First-principles data

Calculations on 4H-SiC (P63mc) doped with vanadium to 1.3×10²¹ cm⁻³ (2.78% of the carbon sites) (periodic array of neutral dopants, site beside 4 Si (hexagonal), at the undoped r2SCAN lattice, lowest competing form, moved to the site beside 4 Si (quasi-cubic), site symmetry m) with r²SCAN (remark: not checked against measurements) yield an energy relative to the preferred form with site symmetry m of 0.06 eV, a mean radius R_1 of the first coordination shell of V of 2.285 Å, a shortest V nearest-neighbor distance of 2.171 Å, a longest bond length around V of 2.650 Å, a displacement of the V atom from its ideal lattice site of 1.07 Å and a total magnetic moment per dopant of 1 Bohr magnetons. With r²SCAN, we obtain for rhombohedral InGaZnO4 (R3m) with Se substituting for 11.1% of the Ga (1.4×10²¹ dopants per cm³) (crystal with Ga and Zn in separate layers, periodic array of neutral dopants, at the undoped r2SCAN lattice, lowest competing form, site symmetry m) (remark: not checked against measurements) an energy relative to the preferred form with site symmetry m of 0.14 eV, a mean radius R_1 of the first coordination shell of Se of 2.094 Å, a shortest Se nearest-neighbor distance of 1.840 Å, a longest bond length around Se of 2.288 Å, a displacement of the Se atom from its ideal lattice site of 0.32 Å and a total magnetic moment per dopant of 1 Bohr magnetons.